Calculated properties

CsCl-type RuAl Σ3 (111)[1-10] symmetric tilt boundary with Cu replacing Ru, 6.49 solute atoms per nm² / r²SCAN (remark: the solute's site lies off the boundary plane) / nearest-neighbor Cu-Ru distance (shortest): 2.42 Å / nearest-neighbor Cu-Al distance (shortest): 2.46 Å / net atomic charge of the Cu solute from Bader analysis: -0.92 e / expansion normal to the boundary relative to the clean boundary: -0.06 Å